When the etch step (*O)2SiF2 + CH2F2(g) → (*O)SiF3 + *OCH2F (CH2F2 breaking the Si-O back bond; once the site has reacted with 1 HF) on hydroxylated (101) face of α-cristobalite (SiO$_2$) bearing 4.9 Q³ silanols per nm² (cell area 1.63 nm²) is calculated with HSE06-D3(BJ)//r2SCAN+rVV10, the theoretical E$_g$ of the thin slab before reaction, surface states included is 7.72 eV, the vacuum-aligned HOMO level of the starting slab is -9.14 eV, the lowest unoccupied level of the slab relative to the vacuum level before reaction is -1.41 eV, the theoretical band gap of the thin slab at the transition state, including surface states is 3.79 eV and the theoretical E$_g$ of the thin slab with adsorbed products, surface states included is 7.61 eV.